Formula & Symmetry & Case & Method & N(E) within ~0.2 eV of E$_F$ [states/eV per atom] & Mean Fermi speed [10⁵ m/s] & Strain energy E$_s$ [meV per atom] & Mean biaxial stress (tension positive) [GPa] \\
\hline
Ta$_2$ZnAl & #38 & +3% biaxial (001) strain at constant perpendicular cell length & hybrid DFT (HSE06) & 0.359 & 4.671 & 36.94 & 11.22 \\